Simulation summary

Interstitial O paired with Mn substituting for Ru in ruthenium (Ru) [P6_3/mmc, no. 194] (96-site supercell, 1.80 Å apart, sharing no host neighbours, O beside 3 Ru) was studied in r2SCAN meta-GGA, where its closest O-Ru contact equals 1.90 Å.